At the PBE level, the (11-20) surface of PdFe in R-3m (5.4 Å film) shows a mean distance to the nearest neighbour of 2.523 Å, a distance between the film's outermost nuclei of 4.096 Å and a shortest distance between two atoms of 2.442 Å. At the PBE level, the (010) surface of PdNiGe2 in P2_1/m, monoclinic (slab thickness = 7.1 Å) shows a mean distance to the nearest neighbour of 2.384 Å, a distance between the film's outermost nuclei of 5.344 Å and a shortest distance between two atoms of 2.313 Å. At the r2SCAN+D3(BJ) level, an isolated sheet of SnGeBi4Se8 in Cm, monoclinic (2-layer-thick film) shows a mean distance to the nearest neighbour of 2.817 Å, a height between the outermost atoms of 24.31 Å and a mean spacing of the layers of 13.54 Å. According to PBE, the (100) surface of γ-TiCu in P4/nmm (6.2 Å film) has a mean distance to the nearest neighbour of 2.566 Å, a distance between the film's outermost nuclei of 4.646 Å and a shortest distance between two atoms of 2.542 Å.